Cu [No. 225], substitutional-interstitial Co-C pair (Co on the Cu site), 108-site supercell, 3.11 Å apart, sharing 3 host neighbours, C beside 6 Cu / r²SCAN (remark: a lower filling of the d orbitals may be missing) / Co magnetic moment: 1.89 μB / C magnetic moment: 0.01 μB